DFT results

Task: estimate the SCAN result for Au2CdGeS3Se in Cm (remark: doubtful: it includes the strain energy of another functional's geometry).
Answer: formation enthalpy -0.27 eV/atom

Task: estimate the PBEsol result for W2MoAl7Co in Cm.
Answer: formation enthalpy -0.15 eV/atom

Q: What does PBEsol give for TiCo2NiSi5 in P3m1?
A: The formation enthalpy is -0.58 eV/atom.

Task: estimate the r2SCAN result for NbCo4Ag5 in P4/mmm (remark: doubtful: it includes the strain energy of another functional's geometry).
Answer: formation enthalpy 0.42 eV/atom

Task: estimate the PBEsol result for Sc4BiS3 in Pmmm.
Answer: formation enthalpy -1.57 eV/atom

Task: estimate the MACE-MPA-0 (machine-learned potential) result for Cr3Hf2Ta3C8 in P2/m.
Answer: formation enthalpy -0.46 eV/atom

Task: estimate the r2SCAN result for BaSb3 in P2_1/c.
Answer: formation enthalpy -0.60 eV/atom

Q: What does HSE06 give for ZrSnS2Se2 in C2/m (remark: doubtful: it includes the strain energy of another functional's geometry)?
A: The formation enthalpy is -0.94 eV/atom.